Calculated properties

| Compound | Space group | Functional | Result |
|---|---|---|---|
| AsMnNTh | P4/nmm, no. 129 | r²SCAN | ρ 8.20 g/cm3; E_hull (compound itself excluded from the hull) -167 meV per atom; cohesive energy per atom 5.64 eV atom⁻¹ |
| Cs2F6Zr | P-3m1, no. 164 | r²SCAN | net magnetization 0.00 μB/atom |
| Be2CuNi | Fm-3m, no. 225 | GGA-PBE | ρ 6.23 g/cm3; E_hull (compound itself excluded from the hull) 21 meV per atom; cohesive energy per atom 4.20 eV atom⁻¹; electronic DOS g(EF) 0.38 per eV per atom |
| Ba2Cl4O4 | Pmn21, no. 31 | r²SCAN | average volume per atom 22.1 Å^3/atom |